First-principles data

| compound | space group | functional | absorption of a small sphere in water (400 to 700 nm) [μm²/μm³] | absorption of a small sphere in water (700 to 1350 nm) [μm²/μm³] |
|---|---|---|---|---|
| Fe5CoPt2 | I4/mmm | DFT (r2SCAN) | 15 | 5.0 |
| intermetallic Y3IrZn3 | C2/m | DFT (r2SCAN) | 22 | 6.4 |
| YGaSi (yttrium gallium silicide) | P63/mmc | DFT (r2SCAN) | 16 | 4.3 |
| TaNb14Rh | P4/mmm | DFT (r2SCAN) | 12 | 3.7 |
| Sr3Ga2Si3 (strontium gallium silicide) | Cmcm | DFT (r2SCAN) | 15 | 9.1 |
| ordered Sr0.5Ca1.5Zn | P4mm | DFT (r2SCAN) | 54 | 5.9 |
| ZrRhPdZn | I-4m2 | DFT (r2SCAN) | 13 | 5.0 |
| CaLa2HfP4 (calcium lanthanum hafnium phosphide) | P2/m | DFT (r2SCAN) | 12 | 5.0 |
| intermetallic Ti3Cu2 | I4/mmm | DFT (r2SCAN) | 13 | 5.0 |
| intermetallic La2Au3ZnAl4 | P-4m2 | DFT (r2SCAN) | 20 | 6.8 |
| intermetallic Zr2CoCu | Fm-3m | DFT (r2SCAN) | 16 | 6.2 |
| Ti3Ta2B6 (titanium tantalum boride) | Cmmm | DFT (r2SCAN) | 12 | 5.9 |
| intermetallic Sr3Cu3Zn | Cmcm | DFT (r2SCAN) | 36 | 4.5 |
| ZrTi3As4 | P3m1 | DFT (r2SCAN) | 15 | 5.6 |
| intermetallic Li2AgIn | F-43m | DFT (r2SCAN) | 52 | 1.2 |
| Tl6SeO12 | R-3 | DFT (r2SCAN) | 6.2 | 2.0 |
| intermetallic TaW6Mo | P4/mmm | DFT (r2SCAN) | 11 | 4.6 |
| Nb4GeB2As | P-6m2 | DFT (r2SCAN) | 12 | 4.2 |
| intermetallic NbGa2Al | I4/mmm | DFT (r2SCAN) | 6.3 | 1.8 |
| intermetallic ScCu2Ga3 | Immm | DFT (r2SCAN) | 12 | 3.7 |
| intermetallic AgGa3Al6 | Cmc21 | DFT (r2SCAN) | 4.4 | 1.1 |
| intermetallic Ba2MgPd4Ga3 | P-4m2 | DFT (r2SCAN) | 31 | 5.4 |
| ordered CaRh2Sb0.5As1.5 | P-4m2 | DFT (r2SCAN) | 25 | 6.4 |
| Ti3Ta3Sb2 (titanium tantalum antimonide) | R32 | DFT (r2SCAN) | 13 | 4.8 |